Computed values

Formula, Symmetry, System, Theory, Result
Pb₄CdS₅ (001), I4/m, 11.7 Å film, DFT-LDA, conduction band minimum below the vacuum level 3.42 eV
HfZrSn (100), Pnma, 11.7 Å film, HSE06 hybrid DFT, work function Φ 3.65 eV
Ca₃ZnAl₃Ge₂, P6̄2m, "neutral Zn-on-Ge antisite (Zn_Ge), 27-atom cell", LAK, DOS near E_F (about ±0.4 eV) 0.303 states/eV per atom
Fe₄Co₃PtNi₂ (110), P4mm, 6.0 Å film, r2SCAN meta-GGA, work function Φ 4.93 eV
Ti₂AlSn, P4/mmm, -, r2SCAN meta-GGA, a-axis length 4.091 angstrom; unit cell dimension c 4.168 angstrom
NaIBr₂, P6₃/mmc, -, HSE06 hybrid DFT, cell volume per atom 38.6 Å³/atom
RuIr, P-6m2, "(11-20) surface, 6.8 Å film", GGA-PBEsol, surface energy 3.68 J/m2
Pd₂Ge₃ (100), Pnma, 8.4 Å film, HSE06 hybrid DFT, work function Φ 4.81 eV